Calculated properties

AlBNP (P-6m2), +1% uniaxial strain along [11-20]; PBE+D3(BJ); volume: 14.2 Å³/atom
2H-carborundum (P63mc), B4-type starting model; DFT (PBEsol); formation energy: -0.27 eV/atom [experiment: SiC (cubic, beta, F-43m): formation enthalpy = -0.338 eV/atom (298.15 K)]
iron palladium (P3m1); MEAM (force field); elastic constant C44: 32.14 GPa; Poisson's ratio (Hill average): 0.376; longitudinal speed of sound in a polycrystal: 4.863 km/s; transverse speed of sound in a polycrystal: 2.168 km/s; elastic Debye temperature: 305.7 K
zirconium(III) nitride (P63/mmc); DFT-LDA; density of states within about 0.2 eV of the Fermi level: 0.263 states/eV per atom